When Sn2HfO6 (#162) (+2.4% uniaxial deformation along [0001]) is calculated with LC-ωPBE (remark: without LO-TO splitting), the maximum zone-center phonon frequency (no LO-TO splitting) is 751 1/cm.
We ran DFT-PBEsol on BaHOBr (#156) and found that its ε(0) is 10.6.
When MgZn2Ge3As6 (C2) is calculated with DFT-r2SCAN, the D(E) averaged from about 0.4 eV below to about 0.4 eV above EF is 0.085 states/eV per atom.
When Zn8S3SeTe4 (#156) is calculated with BLYP (remark: doubtful: it includes the strain energy of another functional's geometry), the ΔHf is -0.60 eV atom⁻¹.
We ran vdW-DF2 on InZn3LaBa (#156) and found that its ΔHf is -0.43 eV atom⁻¹.
We ran PET-OMAD-S+D3(BJ) (machine-learned potential) on Al5PAs4 (#160) (remark: without LO-TO splitting) and found that its maximum zone-center phonon frequency (no LO-TO splitting) is 447 1/cm.
We ran LAK on SnCs2Cl4IBr (#107) and found that its volume is 34.6 Å3/atom.
When cotunnite HfO2 (#62) is calculated with PET-MAD-S 1.6+D3(BJ) (machine-learned potential), the lowest zone-centre optic mode frequency (negative when imaginary) is 83.58 1/cm.
We ran r²SCAN+rVV10 on SnCr2NiO6 (#146) and found that its theoretical electronic band gap is 2.34 eV.
When Ru3Mo3N4 (P4mm) is calculated with DFT-HSE06 (remark: doubtful), the ΔHf is 0.23 eV atom⁻¹.
When InAlSi2O7 (#5) is calculated with TASK (remark: doubtful), the hole effective mass (harmonic mean over directions) is 1.778 m₀.
When Nb3TaSe8 (#160) is calculated with rVV10 (remark: doubtful: the cell and its end members may not have kept one structure), the formation energy referenced to the R3m phases of TaSe2 and NbSe2 is -2.498 meV per atom.
When InGe2NbO8 (#119) is calculated with DFT (LDA), the volume is 11.4 Å3/atom.
We ran MACE-MPA-0 (machine-learned potential) on In2Zn2MgSe6 (#1) (-2% isotropic strain within the (100) plane) and found that its volume is 26.9 Å3/atom.
We ran DFT-r2SCAN on RhLaAs (#194) and found that its theoretical electronic band gap is 0.00 eV.
When ZnSnSe2 (#160) is calculated with r²SCAN+rVV10 (remark: doubtful), the average electron effective mass is 0.36 m₀.
We ran DFT-r2SCAN on BeCN2 (#119) (P = 2.5 GPa) and found that its theoretical lowest direct bandgap is 4.489 eV.
We ran DD-r²SCANH on Zn4Hg2TeSSe4 (#5) (+1.2% [100]/[010] shear strain) and found that its theoretical lowest direct bandgap is 1.438 eV.
We ran DFT-PBEsol on V2Pd8NiRu (C2/m) and found that its volume is 13.7 Å3/atom.
We ran evGW0@r²SCAN on AlIn3N4 (#160) and found that its theoretical electronic band gap is 0.75 eV.
When GaRh4Mg2Si (#123) is calculated with DFT-PBEsol (remark: without LO-TO splitting), the maximum zone-center phonon frequency (no LO-TO splitting) is 375 1/cm.
We ran r²SCAN+rVV10 on NiBi2 (C2/m) (at 1.5 GPa) and found that its volume is 22.8 Å3/atom.
We ran DFT-r2SCAN on Pt6Fe2MnMg3 (#65) (remark: not the ground state) and found that its Mn–neighbour distance averaged over the 12 closest atoms is 2.746 Å.
When Ca2RhNiZn (Imm2) (at 6 GPa) is calculated with PET-OMat-S (machine-learned potential), the lowest zone-centre optic mode frequency (negative when imaginary) is 115.9 1/cm.